compound	system	functional	remark	result
GaSb	H interstitial, charge +1, atom: Sb with 1 H at 1.76 Å and 3 Ga at 2.67 Å, 1.8 Å from the defect	r2SCAN	-	ground-state Bader charge of Sb 0.07 e; shift in the QTAIM atomic charge of Sb from its value in the defect-free crystal 0.38 e
GaN	Zn-on-Ga substitution next to a Sc-on-Ga substitution, charge -1, atom: N with 2 Ga at 1.90 Å, 1 Zn at 2.02 Å and 1 Sc at 2.03 Å, 2.0 Å from the defect	HSE06 ΔSCF on r2SCAN geometries	such values missed their lab check	ΔBE(N 1s) vs. defect-free bulk -1.26 eV
post-reaction complex of the ligand exchange AlH(CH3)2 + BBr3 → AlH(CH3)Br + BBr2CH3 in the gas phase	in the singlet electronic state	ωB97X-D3(BJ)	-	Al–C separation for the bond that undergoes scission in the reaction 3.65 Å; Mayer bond order of the Al–C bond broken in the reaction 0.00; B–Br separation for the bond that undergoes scission in the reaction 3.94 Å; Mayer bond order of the B–Br bond broken in the reaction 0.00; Al–Br distance (bond formed in the reaction) 2.25 Å; Mayer bond order (MBO) of the Al–Br bond created during the reaction 1.17
V_Si + 4 H near the SiO2/Si0.75Ge0.25(110) interface, Si0.75Ge0.25 strained to the Si lattice	located in Si0.75Ge0.25, interface 1 at a distance of 2.9 Å	r2SCAN	one site in one model; includes a wider rearrangement of the stack; its rebonding leaves an atom further out short of a bond; not checked against measurements	E_B (positive = exothermic binding) from 4 atomic H, same charge 0 on both sides of the reaction 10.87 eV; binding energy vs. 4 free H atoms (bound if > 0), Fermi energy at the valence-band maximum of Si0.75Ge0.25 10.87 eV; binding energy relative to 4 atomic H (positive if bound), Fermi level at the center of the Si0.75Ge0.25 bandgap 10.87 eV